{"formula": "B2 RhIn", "case": "-0.8% biaxial strain in the (110) plane", "xc": "DFT (r2SCAN)", "lowest optical-branch frequency at the BZ center (negative for an imaginary mode) [cm-1]": 171.1}
{"formula": "TiSi2C3", "sg": "P3m1", "case": "-3% uniaxial strain along [0001]", "xc": "hybrid DFT (HSE06)", "calculated E_g [eV]": 2.15}
{"formula": "Ba3CaTe4", "sg": "Cmmm", "xc": "mBEEF", "cell volume per atom [Å^3/atom]": 41.8}
{"formula": "CdHg2ZnTe4", "sg": "P-4m2", "case": "+1% biaxial strain in the (110) plane", "xc": "PET-OMat-S (machine-learned potential)", "remark": "without LO-TO splitting", "highest optical phonon frequency at Γ [cm-1]": 163}
{"formula": "CaScNi2Al4", "sg": "Amm2", "xc": "HISS+SOC", "average DOS within approximately ±0.2 eV of the Fermi level [states/eV per atom]": 0.365}
{"formula": "Mg2H2O3", "sg": "P-3m1", "case": "-1% uniaxial strain along [11-20]", "xc": "r2SCAN+D3(BJ)", "lowest optical-branch frequency at the BZ center (negative for an imaginary mode) [cm-1]": 152.4}
{"formula": "pyrochlore Lu2V2O7", "sg": "Fd-3m", "case": "at 9 GPa", "xc": "r2SCAN-L", "magnetic moment per atom [μ_B/atom]": 0.18, "observed": "Lu2V2O7 (pyrochlore, Fd-3m) at ambient pressure: saturation moment per atom 0.169 μB (4.2 K)"}
{"formula": "Sr2P2O2S3", "sg": "C2/m", "xc": "DFT (r2SCAN)", "cell volume per atom [Å^3/atom]": 19.6}
{"formula": "CdAs2PbO6", "sg": "R3", "xc": "hybrid DFT (HSE06)", "cell volume per atom [Å^3/atom]": 17.0}
{"formula": "TaIrRhZn", "sg": "I-4m2", "case": "+1.5% uniaxial strain along [001]", "xc": "DFT (r2SCAN)", "lattice parameter a [Å]": 4.077, "c-axis length [Å]": 7.077, "ρ [g/cc]": 15.28, "mean nearest-neighbour distance [Å]": 2.699, "shortest Rh–X distance (X in the first shell) [Å]": 2.699, "longest center-to-vertex distance in the Rh coordination polyhedron [Å]": 2.883}
{"formula": "F (elemental fluorine)", "sg": "R-3m", "case": "at 4.5 GPa", "xc": "PBEsol+D3", "calculated E_g [eV]": 1.98}
{"formula": "Sr3SeO6", "sg": "R-3", "xc": "PET-OMat-S+D3(BJ) (machine-learned potential)", "remark": "without LO-TO splitting", "highest optical phonon frequency at Γ [cm-1]": 692}